| formula | space group | system | functional | result |
|---|---|---|---|---|
| Ir6Cu6Al11Ga | Cm | far pair | LDA | DOS within ~0.4 eV of EF 0.102 states/eV per atom |
| Ti3NbN | Pm-3m | neutral Nb interstitial, 35-atom cell | HISS | DOS within ~0.4 eV of EF 0.458 states/eV per atom |
| Ni2InTe | Pbcm | - | GGA-PBEsol | DOS within ~0.4 eV of EF 0.587 states/eV per atom; Hill shear modulus 46.73 GPa; aggregate Young's modulus Y (VRH) 123.7 GPa; Poisson's ratio from the Hill-averaged bulk and shear moduli 0.324; longitudinal wave velocity of the polycrystalline aggregate 4.524 km/s; polycrystalline shear wave velocity 2.309 km/s |
| V3GaC2 | P63/mmc | Ge substituting for Ga, 1 in 8 | r2SCAN+SOC | DOS within ~0.4 eV of EF 0.536 states/eV per atom |
| Pt2ZnSi2 | C2/m | - | LDA | DOS within ~0.4 eV of EF 0.268 states/eV per atom |
| TlCr3Se5 | P-1 | - | HSE | DOS within ~0.4 eV of EF 0.019 states/eV per atom; largest local spin magnetic moment μ_spin 3.154 Bohr magnetons |
| ordered TaW2.5Mo0.5 | Pbam | neutral V_Ta, cell size N_atoms = 32 | TM | DOS within ~0.4 eV of EF 0.565 states/eV per atom |
| Sr3PtGa3Ge2 | P31m | neutral V_Sr, cell size N_atoms = 27 | r²SCAN | DOS within ~0.4 eV of EF 0.364 states/eV per atom |